Simulation summary

compound & system & functional & remark & result \\
\hline
fluorinated bixbyite In2O3(111), with 10.1 F per nm² & etch step *InF4 + *O + HF(g) + HF(g) → *InF4-F + *O-H + HF(g) (HF splitting its H-F bond over InF4 and O, with a second HF as the proton's relay), 1.78 nm² cell & rev-vdW-DF2//r²SCAN+rVV10 & not checked against measurements; a barrierless path may exist; a higher saddle may lie on the way; the saddle covers only a later part of the step; the saddle may be that of another motion; the surface has many forms, and lower ones may exist & transition-state energy relative to the separated reactants -1.11 eV \\
glassy phosphosilicate network of composition Si$_{32}$P$_{4}$O$_{74}$ with 0.125 P atoms per Si & reaction P=O + NH3 → P(NH2)-OH of one molecule with one P=O bond, attack on P with 4 O ligands, at one double bond of length 1.45 Å selected for a low TS, its O attached to 1 P & rev-vdW-DF2 on r²SCAN+rVV10 geometries & barely checked against measurements; the glass is a bond-switching model; probably about 0.2 eV too low, to judge by coupled cluster on molecules & energy of the activated complex relative to the free gas and the bare glass 1.09 eV \\
methylated a-SiO$_{2}$ representing SiOCH, with surface densities of 2.8 nm⁻² for Si-CH$_{3}$ and 1.4 nm⁻² for OH & reaction O-H* + Ru(chd)(CO)3 → O-Ru(CO)3(chd·H)* (Ru(chd)(CO)3 = tricarbonyl(1,3-cyclohexadiene)ruthenium) at a full inhibitor layer of bis(dimethylamino)dimethylsilane (bound by SiMe2(NMe2)2 + H* → SiC4H12N* + C2H7N; 0.7 per nm²), 1.45 nm² supercell & r²SCAN+rVV10 & not checked against measurements; from a constrained structure, not a true saddle; one patch of a glass that a learned potential made; the slab may have a lower form & transition-state energy relative to the separated reactants 2.76 eV; barrier height measured from the adsorbed state 3.39 eV; ΔE$_{TS}$, inhibited minus uninhibited surface, each at its best site 2.15 eV \\
clean tungsten (110) surface & reaction Mo(PhEt)2 → C16H19Mo* + H* (by C-H scission; Mo(PhEt)2 = bis(ethylbenzene)molybdenum) at a full inhibitor layer of 3-hexyne (bound by hexyne → C6H9* + ½ H2; 3.4 per nm²), less one molecule per cell,, 1.48 nm² supercell & r²SCAN+rVV10 & not checked against measurements; a structure isn't fully relaxed & transition-state energy relative to the separated reactants -0.20 eV; ΔE$_{TS}$, inhibited minus uninhibited surface, each at its best site 3.70 eV; reaction energy to the adsorbed products, relative to the separated reactants -1.28 eV \\
amorphous ZrSiO4 & reaction Zr-O + H2O → Zr-OH + H-O of one molecule with one Zr-O bond, at one 2.23 Å bond picked as typical, with the attacked Zr bonded to 7 O, and the leaving O to 4 Zr at angles of 97°, 109° and 140° to the bond & PBE0-D3(BJ) on r²SCAN+rVV10 geometries & barely checked against measurements; a learned potential made the glass; other bonds change too; probably about 0.2 eV too low, to judge by coupled cluster on molecules; the search is unsure in glasses with a metal; the attacked bond doesn't fully break & energy of the activated complex relative to the free gas and the bare glass 1.11 eV \\
clean copper (111) surface & reaction HfI4 → HfI3* + I* at a full inhibitor layer of ethanol (bound by EtOH → C2H5O* + ½ H2; 4.7 per nm²), 1.48 nm² supercell & rev-vdW-DF2//r²SCAN+rVV10 & not checked against measurements; from a constrained structure, not a true saddle; includes a rearrangement of the surface; the inhibitors move aside, over an unknown barrier & transition-state energy relative to the separated reactants -1.26 eV; ΔE$_{TS}$, inhibited minus uninhibited surface, each at its best site 0.72 eV \\
clean molybdenum (110) surface & reaction AlEt3 → AlEt2* + Et* (AlEt3 = triethylaluminium) at a full inhibitor layer of aniline (bound by aniline → C6H6N* + ½ H2; 2.6 per nm²), 1.54 nm² supercell & rev-vdW-DF2//r²SCAN+rVV10 & not checked against measurements; from a constrained structure, not a true saddle; the inhibitors move aside, over an unknown barrier; the true top may be higher & transition-state energy relative to the separated reactants 2.05 eV; barrier height measured from the adsorbed state 2.96 eV; ΔE$_{TS}$, inhibited minus uninhibited surface, each at its best site 4.21 eV \\
non-crystalline HfO$_{2}$ with 6.7 surface OH groups per square nanometer & reaction Hf(NMe2)4 → HfC8H24N4(H)* (in which the surface's O-H bond parts, with what it took from the surface in brackets; Hf(NMe2)4 = tetrakis(dimethylamido)hafnium) at a full inhibitor layer of butylphosphonic acid (bound by BuPO3H2 + OH* → PC4H10O3* + H2O; 3.3 per nm²), 1.19 nm² supercell & r²SCAN+rVV10 & not checked against measurements; an unconfirmed saddle; one patch of a glass that a learned potential made & transition-state energy relative to the separated reactants 0.42 eV; barrier height measured from the adsorbed state 1.20 eV; ΔE$_{TS}$, inhibited minus uninhibited surface, each at its best site 2.87 eV \\
a-Si$_{4}$O$_{5}$N$_{2}$ & reaction Si-O + NH3 → Si-NH2 + H-O of one molecule with one Si-O bond, one representative site, d(Si–O) = 1.61 Å, ∠Si–O–Si = 149°, attacked Si bound to 3 O + 1 N, leaving O to 2 Si & r²SCAN on r²SCAN+rVV10 geometries & barely checked against measurements; a learned potential made the glass; probably about 0.2 eV too low, to judge by coupled cluster on molecules & energy of the activated complex relative to the free gas and the bare glass 2.97 eV; barrier height from the molecule's lowest-energy configuration adjacent to the bond 2.43 eV \\
porous OSG (SiCOH) network of composition Si$_{27}$C$_{18}$O$_{45}$H$_{54}$ with three Si atoms for every two methyl groups & reaction Si-O + HCl → Si-Cl + H-O of one molecule with one Si-O bond, one representative site, d(Si–O) = 1.62 Å, ∠Si–O–Si = 150°, attacked Si bound to 3 O + 1 C, leaving O to 2 Si & PBE0-D3(BJ) on r²SCAN+rVV10 geometries & barely checked against measurements; the glass is a bond-switching model; probably about 0.2 eV too low, to judge by coupled cluster on molecules & energy of the activated complex relative to the free gas and the bare glass 1.17 eV; barrier height from the molecule's lowest-energy configuration adjacent to the bond 1.59 eV \\
amorphous H$_{12}$Si$_{108}$ (a-Si:H, 10 at.% H) & reaction Si-Si + H2O → Si-OH + H-Si of one molecule with one Si-Si bond, representative site, bond length 2.34 Å, first shell of attacked Si: 4 Si, first shell of leaving Si: 4 Si at 106°, 106°, 109° to the bond & PBE0-D3(BJ) on r²SCAN+rVV10 geometries & barely checked against measurements; a learned potential made the glass; other bonds change too; some cells of the glass have a lower form; probably about 0.2 eV too low, to judge by coupled cluster on molecules; the highest of 2 saddles; a higher saddle may lie on the way & energy of the activated complex relative to the free gas and the bare glass 2.05 eV \\
clean ruthenium (0001) surface & reaction HfCl4 → HfCl3* + Cl* at a full inhibitor layer of diethyl disulfide (bound by Et2S2 → 2 C2H5S*; 2.5 per nm²), less one molecule per cell,, 1.57 nm² supercell & r²SCAN+rVV10 & not checked against measurements; from a constrained structure, not a true saddle; the inhibitors move aside, over an unknown barrier & transition-state energy relative to the separated reactants -2.85 eV; barrier height measured from the adsorbed state 0.28 eV; ΔE$_{TS}$, inhibited minus uninhibited surface, each at its best site -0.03 eV \\
amorphous Si$_{3}$N$_{4}$ with surface densities of 4.3 NH$_{2}$ and 4.3 NH per nm² & reaction [C5H7O2]* + Mo(C6H6)2 → [C5H7O2]Mo(C6H6)* + C6H6 at a full inhibitor layer of acetylacetone (enol) (bound by Hacac + NH2* → C5H7O2* + NH3; 3.4 per nm²), less one molecule per cell,, 1.16 nm² supercell & HSE06-D3(BJ)//r²SCAN+rVV10 & not checked against measurements; a structure isn't fully relaxed; from a constrained structure, not a true saddle; its edge-sharing tetrahedra may be unusually reactive; one patch of a glass that a learned potential made; the slab has a lower form & transition-state energy relative to the separated reactants 0.93 eV \\
non-crystalline Ta$_{2}$O$_{5}$ with 4.7 surface OH groups per square nanometer & reaction [C5H7O2]* + HfCl4 → Cl* + [C5H7O2]HfCl3* at a full inhibitor layer of acetylacetone (enol) (bound by Hacac + OH* → C5H7O2* + H2O; 3.1 per nm²), less one molecule per cell,, 1.27 nm² supercell & r²SCAN+rVV10 & not checked against measurements; a higher saddle may lie on the way; from a constrained structure, not a true saddle; one patch of a glass that a learned potential made; the slab has a lower form & transition-state energy relative to the separated reactants -0.95 eV; barrier height measured from the adsorbed state 1.63 eV \\
non-crystalline Al$_{2}$O$_{3}$ with 7.2 surface OH groups per square nanometer & reaction O-H* + Ru(EtCp)2 → O-Ru(EtCp)* + EtCpH (Ru(EtCp)2 = bis(ethylcyclopentadienyl)ruthenium) at a full inhibitor layer of acetylacetone (enol) (bound by Hacac + OH* → C5H7O2* + H2O; 3.6 per nm²), 1.11 nm² supercell & ωB97M-V//r²SCAN+rVV10 & not checked against measurements; from a constrained structure, not a true saddle; one patch of a glass that a learned potential made; the slab has a lower form & transition-state energy relative to the separated reactants 3.98 eV; ΔE$_{TS}$, inhibited minus uninhibited surface, each at its best site 2.95 eV \\
bare TiN(100) surface & reaction [C2H5O]* + RuCp2 → C5H5* + [C2H5O]Ru(C5H5) (RuCp2 = bis(cyclopentadienyl)ruthenium) at a full inhibitor layer of ethanol (bound by EtOH → C2H5O* + ½ H2; 6.7 per nm²), 1.78 nm² supercell & r²SCAN+rVV10 & not checked against measurements; from a constrained structure, not a true saddle & transition-state energy relative to the separated reactants 6.31 eV; barrier height measured from the adsorbed state 6.81 eV \\
Si(100) (2×1) reconstructed surface with every dimer atom capped by one H & reaction Si-H* + HfCl4 → Si-Cl* + HfHCl3 at a full inhibitor layer of butylphosphonic acid (bound by BuPO3H2 + H* → PC4H10O3* + H2; 5.1 per nm²), less one molecule per cell,, 1.18 nm² supercell & HSE06-D3(BJ)//r²SCAN+rVV10 & not checked against measurements & transition-state energy relative to the separated reactants 0.57 eV; barrier height measured from the adsorbed state 1.71 eV; ΔE$_{TS}$, inhibited minus uninhibited surface, each at its best site 0.11 eV; reaction energy to the adsorbed products, relative to the separated reactants 0.25 eV; reaction energy including product desorption, relative to the separated reactants 1.19 eV \\
hydroxylated m-ZrO$_{2}$($\bar{1}$11) surface (4.5 bridging OH/nm²) & reaction [C4H9O]* + Ru(tmm)(CO)3 → [C4H9O]Ru(tmm)(CO)2* + CO (Ru(tmm)(CO)3 = tricarbonyl(trimethylenemethane)ruthenium) at a full inhibitor layer of butanal (bound by butanal + H* → C4H9O*; 3.0 per nm²), less one molecule per cell,, 1.33 nm² supercell & r²SCAN+rVV10 & not checked against measurements; an unconfirmed saddle & transition-state energy relative to the separated reactants 1.01 eV; barrier height measured from the adsorbed state 1.99 eV \\
a-TiO$_{2}$ & reaction Ti-O + H2 → Ti-H + H-O of one molecule with one Ti-O bond, for one 2.22 Å Ti–O linkage taken as typical, its attacked Ti having 6 bonds to O and its outgoing O bridging 4 Ti at 101°, 109° and 141° to the linkage & r²SCAN+rVV10 & barely checked against measurements; a learned potential made the glass; other bonds change too; probably about 0.2 eV too low, to judge by coupled cluster on molecules; the search is unsure in glasses with a metal; reducing the cations instead may be far more favourable; includes a lasting rearrangement of the glass & energy of the activated complex relative to the free gas and the bare glass 2.01 eV \\
amorphous Si$_{44}$N$_{62}$H$_{26}$ (a model of SiN:H at 20 at.% H concentration) & reaction Si-H + H2 → Si-H + H2 of one molecule with one Si-H bond, for a single site chosen for its low-energy transition state, bond length 1.48 Å, the Si under attack bound to 1 H and 3 N and the departing H to 1 Si & rev-vdW-DF2 on r²SCAN+rVV10 geometries & barely checked against measurements; the glass is a bond-switching model; other bonds change too; probably about 0.2 eV too low, to judge by coupled cluster on molecules & energy of the activated complex relative to the free gas and the bare glass 1.78 eV; barrier height from the molecule's lowest-energy configuration adjacent to the bond 1.97 eV \\
non-crystalline SiO$_{2}$ with 1 mol of OH per 6 mol of Si (simulation cell Si$_{36}$O$_{75}$H$_{6}$) & reaction Si-OH + H2 → Si-H + H2O of one molecule with one Si-OH bond, at a representative 1.62 Å Si–O bond, with the attacked Si coordinated by 4 O, and the leaving O by 1 H and 1 Si at 116° to that bond & r²SCAN+rVV10 & barely checked against measurements; the glass is a bond-switching model; probably about 0.2 eV too low, to judge by coupled cluster on molecules & energy of the activated complex relative to the free gas and the bare glass 2.26 eV; barrier height from the molecule's lowest-energy configuration adjacent to the bond 2.14 eV \\
OSG network (SiCOH) of composition Si$_{32}$C$_{16}$O$_{48}$H$_{32}$ whose bridging units are 25% CH$_{2}$ & reaction Si-C + H2O → Si-OH + H-C of one molecule with one Si-C bond, scission of one 1.84 Å bond chosen for its low-lying transition state, with 2 O and 2 C around the attacked silicon and 2 H and 2 Si around the leaving carbon, whose other bonds lie 105°, 113° and 122° from it & r²SCAN on r²SCAN+rVV10 geometries & barely checked against measurements; the glass is a bond-switching model; probably about 0.2 eV too low, to judge by coupled cluster on molecules & energy of the activated complex relative to the free gas and the bare glass 1.79 eV; barrier height from the molecule's lowest-energy configuration adjacent to the bond 2.06 eV \\